DFT results

TiSiO4 (P2), +1.5% uniaxial strain along [010] | SCAN | calculated energy band gap: 4.5 eV
In-Al-Bi compound In2AlBi3 (P3m1, no. 156) | GGA-PBE | calculated energy band gap: 0.0 eV
BaSrScTaO6 (F-43m) | GGA-PBEsol | calculated energy band gap: 3.2 eV
VWO5 (vanadium tungsten oxide) (I4mm, no. 107), at 9 GPa | r2SCAN+SOC | calculated energy band gap: 0.0 eV
ordered BeI1.25Br0.75 (P1, no. 1), biaxial ε∥ = -1.5%, (001) plane | LDA | calculated energy band gap: 4.5 eV
Zn5Ge3O8 (Cm, no. 8) | vdW-DF-C09 | calculated energy band gap: 0.0 eV
WZ AlAs | PBE+D3(BJ) | calculated energy band gap: 1.7 eV; vs experiment: AlAs (F-43m): band gap 2.16 eV (approximate)
SnGeSiN4 (Pm, no. 6) | GGA-PBE | calculated energy band gap: 1.4 eV